Formula  System  Functional  Remark  Result
a-Lu$_{0.48}$Zr$_{0.45}$Ta$_{0.07}$O$_{1.795}$  -  r²SCAN+rVV10  a learned potential made the glass  Cahill-Pohl minimum thermal conductivity at 300 K 0.89 W/(m K); Cahill-Pohl minimum thermal conductivity at high temperature 0.98 W/(m K); longitudinal speed of sound 4.85 km/s; transverse speed of sound 2.55 km/s
a-O$_{0.6}$La$_{0.4}$  -  r²SCAN+rVV10  a learned potential made the glass  density 6.20 g/cm³
a-Hf$_{0.59}$Zr$_{0.41}$O$_2$  -  r²SCAN+rVV10  a learned potential made the glass; this method failed its lab check; its conductivities tend to be low  Allen-Feldman thermal conductivity (100 K) 0.425 W/(m K); Allen-Feldman thermal conductivity (150 K) 0.600 W/(m K); Allen-Feldman thermal conductivity (200 K) 0.733 W/(m K); Allen-Feldman thermal conductivity (250 K) 0.828 W/(m K); Allen-Feldman thermal conductivity (400 K) 0.981 W/(m K); Allen-Feldman thermal conductivity (500 K) 1.03 W/(m K)
a-Y$_{0.51}$Zr$_{0.29}$Lu$_{0.12}$Ti$_{0.08}$O$_{1.685}$  -  r²SCAN+rVV10  a learned potential made the glass  electronic dielectric constant 4.24; static dielectric constant 20.3
amorphous Si60Al40 oxynitride with 32% N  -  r²SCAN+rVV10  a learned potential made the glass  harmonic heat capacity (100 K) 0.219 J/(g K); harmonic heat capacity (150 K) 0.379 J/(g K); harmonic heat capacity (200 K) 0.520 J/(g K); harmonic heat capacity (250 K) 0.640 J/(g K); harmonic heat capacity (300 K) 0.739 J/(g K); harmonic heat capacity (400 K) 0.886 J/(g K)
amorphous Ti91Si9 oxide  -  r²SCAN+rVV10  a learned potential made the glass  harmonic heat capacity (100 K) 0.239 J/(g K); harmonic heat capacity (150 K) 0.392 J/(g K); harmonic heat capacity (200 K) 0.516 J/(g K); harmonic heat capacity (250 K) 0.611 J/(g K); harmonic heat capacity (300 K) 0.682 J/(g K); harmonic heat capacity (400 K) 0.776 J/(g K)
amorphous HfAl2O5  F on O's site, mean over sites  HSE06  this method failed its lab check; a learned potential made the glass; the carrier often lies away from the defect  transition level above valence band (+1/0) 5.08 eV; transition level below conduction band (+1/0) 0.65 eV; transition level above valence band (+1/-1) 4.86 eV; transition level below conduction band (+1/-1) 0.88 eV
amorphous Sb35Ge7Te58  -  r²SCAN+rVV10  a learned potential made the glass  mean Born charge (Ge) 2.19 e; mean Born charge (Sb) 3.48 e; mean Born charge (Te) -2.35 e